Simulation summary

## transition state for protolytic elimination of HBr from ScBr3 + CH3C(O)OH to form Sc(CH3C(O)O)Br2 in the gas phase, on the singlet potential energy surface
ωB97X-D3(BJ) results
H···Br separation in the nascent bond: 1.54 Å
Mayer bond order (MBO) of the H–Br bond being formed: 0.72